First-principles data

non-crystalline In–Ga–Zn oxide with [In]:[Ga]:[Zn] = 1:4:1, O atom (neighbours Ga at 1.82 Å (which has 4 O), In at 2.17 Å (6 O), Ga at 2.24 Å (5 O); 3.92 Å from the defect) at an O vacancy (charge +2; the missing O was bonded to 2 Ga and 1 Zn; nearest metals Ga at 2.2 Å, Zn at 2.5 Å, Ga at 2.9 Å, Ga at 3.0 Å and Ga at 3.2 Å), broadening width 1 eV, energies corrected to reproduce the experimental peak in ZnO by r²SCAN with a full core hole (remark: not checked against measurements; a learned potential made the glass; includes a lasting rearrangement of the glass) => oxygen K-edge photoabsorption cross section at peak 1 of 4 0.71 Mb, O K-edge XAS intensity at the top of peak 2 of 4 (as a cross section) 0.82 Mb, O K-edge absorption cross section at the 3rd of 4 peaks 1.05 Mb, O K-edge NEXAFS peak height (absolute cross section, 4th of 4 peaks) 0.36 Mb
amorphous-phase ZrSiO4, reaction Si-O + NH3 → Si-NH2 + H-O of one molecule with one Si-O bond, at one 1.64 Å bond picked for a low transition state, with the attacked Si bonded to 4 O, and the leaving O to 1 Si and 2 Zr at angles of 100° and 137° to the bond, at the transition state by r²SCAN+rVV10 (remark: a learned potential made the glass; other bonds change too) => net Bader charge of the silicon atom under attack 3.20 e, AIM charge on the departing oxygen atom -1.28 e, QTAIM charge of the molecule's N atom -1.58 e, Bader charge on the transferred H atom 0.58 e
cleavage of the Si–H bond in the SiH(GeH3)(OH)–H cluster model of SiGe by OH⁻ in aqueous solution, 3 extra explicit H2O, [etchant] = 1 M, associative alternative to the lowest pathway found by r²SCAN-D4/SMD//B3LYP-D4 (remark: this method missed its lab check) => ΔG‡ at 25 °C (maximum rise in G from the reactants or any prior minimum) 54.4 kJ mol⁻¹
rhombohedral LAO (No. 167), La-site Rh by HSE06 hybrid DFT => closest rhodium–oxygen distance, charge state -1 2.11 Å, off-centre displacement of the Rh atom at charge -1 0.88 Å, closest rhodium–oxygen distance, charge state -2 2.31 Å, off-centre displacement of the Rh atom at charge -2 0.56 Å, closest rhodium–oxygen distance, charge state -3 2.42 Å, off-centre displacement of the Rh atom at charge -3 0.49 Å
bare Cu(111), Ge atom (bonded to 4 O, and to Cu of the surface) of intact adsorbed Ge(OMe)4, coverage 1.14 per nm² by r²SCAN+rVV10 (remark: at best metastable, as a reacted form is lower) => shortest Ge–O bond length 1.79 Å, length of the longest germanium–oxygen bond 2.05 Å, adsorbate–substrate bond distance d(Ge–Cu) 2.35 Å, height above the topmost non-hydrogen atom of the adsorbate-free surface 2.2 Å
AlN(0001), with OH on three in four of the top Al atoms and H2O on the rest, C atom (in C2H3O2; bonded to 3 H and C) of reacted acetic acid (split into C2H3O2 (on Al) and H (on O)), coverage 1.00 per nm² by r²SCAN ΔSCF on r²SCAN+rVV10 geometries (remark: its lab check passed, but had no case like this; the slab has an unscreened polarization field; the surface is metastable, as it has a lower form; the slab's own field lowers the top's lines by roughly 0.55 eV against the substrate's; other products may be lower) => C 1s BE (vs. E_vac of the adsorbate-free surface, one-point calibration to experiment) 290.08 eV
Mo(110) (clean surface), adsorbed product of the step AlHMe2 → AlMe2* + H*, at a coverage of 0.89/nm² by r²SCAN on r²SCAN+rVV10 geometries (remark: the product may have lower forms) => work function (WF) of the surface with the adsorbed species 4.38 eV
bare Ru(0001), ordered monolayer of the alcohol C10H5F17O (R-OH → RO* + ½ H2, R = 1H,1H,2H,2H-perfluorodecyl), 2.65 molecules per nm², 1 per cell by rev-vdW-DF2 (remark: this kind of calculation missed its lab check; such changes were mostly too negative) => ΔWF upon coating -0.72 eV
one adsorbed tin atom at a step with a triangular microfacet (B type) on the (111) surface of palladium by transition-state theory on PBEsol (remark: the same calculation in r2SCAN+rVV10 missed its lab check on barriers; the program warned about an electronic state) => per-path rate constant for hopping along the foot of the step at 25 °C 28000 s⁻¹, per-path rate constant for hopping along the foot of the step at 100 °C 1e+06 s⁻¹, per-path rate constant for hopping along the foot of the step at 250 °C 6.5e+07 s⁻¹, per-path rate constant for hopping along the foot of the step at 400 °C 6.4e+08 s⁻¹
β-silicon carbide, Si-site Fe, 3C polytype, charge 0, spin 2, about C3v symmetry, nucleus: Si with 4 C at 1.86 to 1.89 Å, 3.09 Å from the atom with the most spin, mean of 6 alike by PBEsol on HSE06 geometries (remark: may be spin-contaminated) => site spin magnetisation (Voronoi-cell integration) 0.028 electrons
diamond-cubic Ge (Fd-3m), Ga on Ge's site next to S on Ge's site, at the measured lattice, charge 0, spin 1/2, about C3v symmetry, nucleus: Ga with 3 Ge at 2.43 Å and 1 S at 2.52 Å, part of the defect, 4.03 Å from the atom with the most spin by HSE06 hybrid DFT (remark: the cell is far too small for this state; sensitive to the k-mesh) => site spin magnetisation (Voronoi-cell integration) 0.014 electrons, atomic s spin population ρs (PAW sphere) 0.001 electrons, PAW-sphere p spin population of the atom 0.007 electrons
the reaction AlHCl2* → AlCl2* + H* on Al-terminated D023-ZrAl3(110) by harmonic transition-state theory on optB88-vdW//rev-vdW-DF2 (remark: the same calculation in rev-vdW-DF2 missed its lab check on barriers) => 200 °C forward rate constant, log10(k/s⁻¹) 10.6, 300 °C forward rate constant, log10(k/s⁻¹) 11.2, 400 °C forward rate constant, log10(k/s⁻¹) 11.6, log10 of the reverse rate constant in s⁻¹ at 300 °C, per site at unit coverages 12.0, log10 of the reaction probability per gas-surface collision at 300 °C 0.0
OH-terminated α-cristobalite SiO2(101) with 4.9 OH nm⁻² as single silanols, reaction O-Ta(NMe2)3(OH)* + H2O → O-Ta(NMe2)2(OH)2* + HNMe2 (co-reactant's ligand exchange; following O-H* + Ta(NMe2)5 → O-Ta(NMe2)4* + HNMe2 and then O-Ta(NMe2)4* + H2O → O-Ta(NMe2)3(OH)* + HNMe2; the grafted Ta is bonded to one O of the surface), cell area 1.63 nm² by HSE06-D3(BJ)//r²SCAN+rVV10 with a ωB97M-V cluster correction (remark: not checked against measurements) => binding energy of the reactant to the surface (negative if bound) -1.00 eV, reaction energy from separated reactants to separated products -0.60 eV, reaction energy ΔE from non-interacting reactants to adsorbed products, desorption not included -1.60 eV, energy change on desorption of the product molecule (adsorbed → gas) 1.00 eV
monoclinic hafnia (No. 14), defect pair of O-site N and Cu at an interstitial site, charge +1, spin 1/2, on the O site with 3 Hf at a mean 2.08 Å, about C1 symmetry, nucleus: O with 1 Cu at 1.94 Å and 3 Hf at 2.13 to 2.19 Å, 1.94 Å from the atom with the most spin by PBEsol on HSE06 geometries => a_iso(¹⁷O) -19.5 MHz, anisotropic ¹⁷O hyperfine coupling constant b (A∥ = a + 2b) -11.8 MHz, e²qQ/h for ¹⁷O -3.04 MHz, site spin magnetisation (Voronoi-cell integration) 0.069 electrons
alpha-Al2O3 (R-3c), Rh on Al's site, charge -3, spin 1/2, about C1 symmetry, nucleus: O with 3 Al at 1.77 to 1.87 Å and 1 Rh at 2.06 Å, 2.06 Å from the atom with the most spin by PBEsol on HSE06 geometries (remark: this charge is never the stable one) => a_iso(¹⁷O) -2.04 MHz, anisotropic ¹⁷O hyperfine coupling constant b (A∥ = a + 2b) -4.80 MHz, e²qQ/h for ¹⁷O -1.46 MHz, site spin magnetisation (Voronoi-cell integration) 0.033 electrons
WCl5 adsorbate on a fluorinated m-ZrO2(-111) slab, 18.0 F atoms/nm², associative (non-dissociative) adsorption at 0.75 nm⁻² by rev-vdW-DF2//r²SCAN+rVV10 (remark: not checked against measurements; the surface is metastable, as it has a lower form; a bond of the surface opens) => energy of adsorption, negative when adsorption is favorable -0.71 eV
pentatitanium trisilicide (No. 193), Ti-site Cd, lowest of the nonequivalent sites, elemental-reference or zero-vacancy-energy bounds for the rich limits, equilibrium with other compounds disregarded by r2SCAN meta-GGA (remark: not checked against measurements) => defect formation energy of dissolved Cd, Ti-rich chemical potentials, bulk Cd reference 2.01 eV, defect formation energy of dissolved Cd, Si-rich chemical potentials, bulk Cd reference 0.71 eV
InAl3P4 (No. 215), In-site Ag, atomically ordered alloy by HSE06 hybrid DFT => closest silver–phosphorus distance, charge state -2 2.47 Å, off-centre displacement of the Ag atom at charge -2 0.01 Å
gaseous H3PO4, name: phosphoric acid by binary-encounter-Bethe (BEB) theory on G0W0 levels//ωB97X-D3(BJ) (remark: not checked against measurements) => total cross section for ionization by electron impact at 100 eV 9.80 Å², total cross section for ionization by electron impact at 200 eV 8.44 Å², total cross section for ionization by electron impact at 500 eV 5.28 Å², total cross section for ionization by electron impact at 1000 eV 3.28 Å²
V2AlC (P63/mmc), Cl migration by the interstitial mechanism, at the highest saddle for diffusion within the (001) plane, Cl next to 3 V and 3 Al and 1 C by r2SCAN meta-GGA => Bader charge on Cl -1.46 e, Cl Bader volume 16.7 Å³
gaseous AuMe3(PMe3), name: trimethyl(trimethylphosphine)gold by CCSD(T)//ωB97X-D3(BJ) (remark: not checked against measurements) => vertical ionization energy 8.00 eV, adiabatic ionisation potential (AIP) 7.53 eV
alpha-silicon nitride, Si-site Re, at the 6c position, 4 × N at ⟨d⟩ = 1.74 Å by DD-RSH-CAM => closest rhenium–nitrogen distance, charge state -4 1.79 Å, off-centre displacement of the Re atom at charge -4 1.03 Å, off-centre displacement of the Re atom at charge -5 0.92 Å
Si(100)-(2×1), with one Cl on each dimer atom, etch step ClF(g) → Cl (on the site's neighbour Si and a further Si) + F (on the site's own Si), with the surface's Si-Si parted, and Si-Cl formed (the first reaction of ClF near the Si-Si dimer bond of (*Si)2(*SiCl)SiCl), 1.18 nm² cell by r²SCAN+rVV10 (remark: a state is metallic, and so sensitive to the k-mesh) => change in outward dipole moment per cell from the initial surface to the transition state -0.22 e Å, net charge on the reacting Si atom at the transition state from Hirshfeld population analysis 0.11 e, net charge on the reacting F atom at the transition state from Hirshfeld population analysis -0.16 e, net charge on the reacting Cl atom at the transition state from Hirshfeld population analysis -0.05 e
isolated Mg adatom on W(211) by DFT (PBEsol) => shortest distance to an W atom at the most stable adsorption site 2.80 Å, adatom height at the lowest-energy site, relative to the outermost atom of the clean surface 1.54 Å, QTAIM (Bader) charge at the minimum-energy site 1.18 e, absolute value of the Hirshfeld-projected spin moment on the adatom, most stable site 0.00 Bohr magnetons
cadmium-doped InSb (F-43m) with a dopant concentration of 4.5×10²⁰ atoms/cm³ (3.12% of the indium replaced), periodically arranged neutral impurities, cell dimensions from r2SCAN+rVV10 for the undoped crystal, no spin-orbit interaction by TASK on r²SCAN geometries (remark: the same calculation in HSE06 missed its lab check) => Burstein–Moss shift of the undoped host at the same hole concentration in the rigid-band approximation 0.407 eV, optical effective mass of the undoped host at the same hole concentration in the rigid-band approximation 0.362 m_e, unscreened plasma frequency ħω_p (rigid-band model of the undoped host, same hole density) 1.31 eV
gas-phase protolysis Ru(CH3)Cp(CO)2 + CH3OH → Ru(CH3O)Cp(CO)2 + CH4 by transition-state theory with Eckart tunneling on PBE0-D3(BJ)//ωB97X-D3(BJ) (remark: the same calculation in ωB97M-V missed its lab check on rates) => decadic logarithm of the reaction rate constant in cm³ per molecule per second at 100 °C in the high-pressure limit -34.6, decadic logarithm of the reaction rate constant in cm³ per molecule per second at 200 °C in the high-pressure limit -30.5, decadic logarithm of the reaction rate constant in cm³ per molecule per second at 300 °C in the high-pressure limit -27.8, decadic logarithm of the reaction rate constant in cm³ per molecule per second at 400 °C in the high-pressure limit -25.8
self-trapped holes (a peroxide at charge +2) in amorphous Ga-Zn oxide (Ga:Zn = 2:1), on atoms within a few Å of an O site at the top of the valence band, originally bonded to Ga at 1.82 Å, Zn at 1.85 Å, Zn at 1.91 Å, Fermi level at the conduction band minimum, against the perfect film by HSE06 (relaxed in HSE06) (remark: a learned potential made the glass; not checked against measurements, and a related check on crystals missed; one site in one model) => ΔEf (charge +2) 4.75 eV
substitutional O replacing the dangling-bond N of the Ga3 back-bonded site near the HfO2–GaN(0001) interface, 1.2 Å inside GaN from interface 2, HfO2/GaN on the (000-1) N face by r2SCAN meta-GGA (remark: one site in one model; shallow levels aren't counted) => stable charge state across the GaN band gap 0.00 e
IrH(PF3)4* dissociation into IrH(PF3)3* and PF3* on O-precovered Ir(111) (5.0 O/nm²), supercell area of 1.61 nm² by harmonic transition-state theory on optB88-vdW//rev-vdW-DF2 (remark: the same calculation in rev-vdW-DF2 missed its lab check on clean surfaces' barriers; the saddle is mainly another motion than the bond's breaking; may be too fast, as any rise to the separated fragments isn't counted) => 200 °C forward rate constant, log10(k/s⁻¹) 2.0, 300 °C forward rate constant, log10(k/s⁻¹) 3.6, 400 °C forward rate constant, log10(k/s⁻¹) 4.8
crystalline InAlP2 (P-4m2) with 3.4×10²⁰ cm⁻³ of Ge impurities at 3.12% In-site occupancy, ordered alloy phase, periodic dopants in the neutral charge state, undoped r2SCAN lattice vectors, spin-orbit effects omitted by TASK on r²SCAN geometries (remark: not checked against measurements) => computed mean energy of the majority-spin Ge s level in the gap above the valence band edge 1.88 eV, computed minimum energy of the majority-spin Ge s impurity band in the band gap, measured from the valence-band edge 1.64 eV, computed upper edge of the majority-spin germanium s level in the band gap above the valence-band maximum 1.98 eV, occupancy of the majority-spin Ge s-like gap state 97 %, Ge weight of the majority-spin Ge s gap level 29 %
GaN (P63mc), ordered alloy with Mg on 1 of 8 Ga sites, wurtzite structure, neutral Ga7MgN8 cell of symmetry P3m1, in tension along [0001], other stresses relaxed by RPBE => true tensile stress at 1% strain 2.46 GPa, true tensile stress at 2.5% strain 6.23 GPa, true tensile stress at 5% strain 12.4 GPa, true tensile stress at 7.5% strain 18.2 GPa, true tensile stress at 10% strain 22.7 GPa, true tensile stress at 12.5% strain 24.7 GPa
zinc-blende SiGe, defect pair of Si-site Ga and Ge-site P, an ordered alloy, charge 0, C3v symmetry, local vibrational mode: the highest of 4, 2-fold degenerate by RPBE at r²SCAN's lattice => harmonic wavenumber for a supercell of 64 lattice sites with single-k-point sampling 432 1/cm